We ran r2SCAN molecular dynamics on a primary Al recoil in AlN (aluminum nitride) (P6<sub>3</sub>mc) (wurtzite structure, bonded to 4 N, 192-atom cell at 0 K, kicked about 3° off [000-1], 69° from pointing at a bonded neighbour, on a line that passes 0.2 Å from the N atom 3.1 Å ahead) and found that its greatest distance of the primary recoil atom from its original site for an initial kinetic energy of 11.9 eV is 1.53 Å, its greatest distance of the primary recoil atom from its original site for an initial kinetic energy of 14.3 eV is 1.61 Å, its greatest distance of the primary recoil atom from its original site for an initial kinetic energy of 17.2 eV is 1.69 Å, its greatest distance of the primary recoil atom from its original site for an initial kinetic energy of 20.6 eV is 1.77 Å, its greatest distance of the primary recoil atom from its original site for an initial kinetic energy of 24.8 eV is 1.85 Å and its greatest distance of the primary recoil atom from its original site for an initial kinetic energy of 29.7 eV is 1.93 Å. When a primary Te recoil in Sb<sub>2</sub>Te<sub>3</sub> (antimony telluride) (tetradymite structure, bonded to 6 Sb, 140-atom cell at 0 K, at r2SCAN+rVV10's lattice, kicked along [0.66 -1 0.34 -0.02], 48° from pointing at a bonded neighbour, on a line that passes 0.9 Å from the Te atom 4.2 Å ahead) is calculated with r2SCAN molecular dynamics, the greatest distance of the primary recoil atom from its original site for an initial kinetic energy of 6.91 eV is 1.96 Å, the greatest distance of the primary recoil atom from its original site for an initial kinetic energy of 9.95 eV is 2.55 Å, the greatest distance of the primary recoil atom from its original site for an initial kinetic energy of 11.9 eV is 2.88 Å, the greatest distance of the primary recoil atom from its original site for an initial kinetic energy of 14.3 eV is 3.17 Å, the greatest distance of the primary recoil atom from its original site for an initial kinetic energy of 15.7 eV is 3.80 Å and the greatest distance of the primary recoil atom from its original site for an initial kinetic energy of 17.2 eV is 3.68 Å.